Relaxed structures from a DFT study of the reaction HCOOH* → HCO* + OH* on Rh(211) precovered with 2.8 CH2CHCH2 per nm²

They can include metastable forms and reference structures, such as a clean host or a free molecule. Learned potentials proposed many of the starting structures, and made any amorphous part.

A slab (C9H15Rh72), relaxed in rev-vdW-DF2 with the first 36 atoms held:
96
Lattice="10.4379 0 0 -2.0876 10.227 0 0 0 25" pbc="T T F"
Rh 9.394 0.852 6
Rh 7.307 2.557 6
Rh 5.219 4.261 6
Rh 3.131 5.966 6
Rh 1.044 7.67 6
Rh -1.044 9.375 6
Rh 3.479 0 6.778
Rh 1.392 1.704 6.778
Rh -0.696 3.409 6.778
Rh 7.654 5.114 6.778
Rh 5.567 6.818 6.778
Rh 3.479 8.523 6.778
Rh 5.915 0.852 7.556
Rh 3.827 2.557 7.556
Rh 1.74 4.261 7.556
Rh -0.348 5.966 7.556
Rh 8.002 7.67 7.556
Rh 5.915 9.375 7.556
Rh 0 0 8.334
Rh 8.35 1.704 8.334
Rh 6.263 3.409 8.334
Rh 4.175 5.114 8.334
Rh 2.088 6.818 8.334
Rh 0 8.523 8.334
Rh 2.436 0.852 9.112
Rh 0.348 2.557 9.112
Rh 8.698 4.261 9.112
Rh 6.611 5.966 9.112
Rh 4.523 7.67 9.112
Rh 2.436 9.375 9.112
Rh 6.959 0 9.89
Rh 4.871 1.704 9.89
Rh 2.783 3.409 9.89
Rh 0.696 5.114 9.89
Rh -1.392 6.818 9.89
Rh 6.959 8.523 9.89
Rh 5.213 4.252 10.644
Rh 3.125 5.958 10.645
Rh 9.392 0.838 10.655
Rh 7.298 2.542 10.652
Rh 1.03 7.662 10.651
Rh -1.051 9.365 10.653
Rh 1.381 1.687 11.439
Rh 9.738 3.385 11.417
Rh 7.644 5.083 11.403
Rh 5.549 6.796 11.4
Rh 3.459 8.51 11.4
Rh 1.362 10.225 11.44
Rh 5.922 0.854 12.18
Rh 3.821 2.554 12.212
Rh 1.733 4.253 12.185
Rh -0.33 5.95 12.198
Rh 8.004 7.664 12.19
Rh 5.901 9.386 12.2
Rh 8.353 1.717 13.013
Rh 6.253 3.402 13.027
Rh 4.172 5.102 13.021
Rh 2.101 6.827 13.013
Rh 0.012 8.504 13.025
Rh 8.334 10.212 12.984
Rh 8.685 4.249 13.695
Rh 6.593 5.938 13.691
Rh 4.513 7.645 13.69
Rh 2.45 9.362 13.696
Rh 0.334 2.546 13.804
Rh 2.426 0.816 13.9
Rh 8.984 6.778 14.41
Rh 6.917 8.436 14.409
Rh 4.9 1.672 14.46
Rh 2.772 3.462 14.46
Rh 0.694 5.162 14.488
Rh 4.893 10.205 14.488
H -1.651 9.857 15.497
C 1.018 0.551 15.674
C 0.257 1.786 15.781
C 2.38 0.401 16.02
H 9.627 1.634 15.969
H 2.461 6.487 16.025
H 7.74 2.014 16.125
H 0.685 9.624 16.204
C 6.907 1.326 16.306
C 2.943 4.393 16.335
C 2.017 5.509 16.251
C 5.605 1.948 16.412
H 0.698 2.54 16.444
H 3.999 4.683 16.414
H 2.864 1.203 16.582
H 5.623 3.034 16.566
C 0.641 5.481 16.605
C 5.118 10.196 16.609
H 0.149 6.427 16.855
H 6.143 9.935 16.893
H 2.662 3.592 17.038
H 4.884 1.424 17.055
H 0.217 4.603 17.102
H 4.344 9.564 17.057
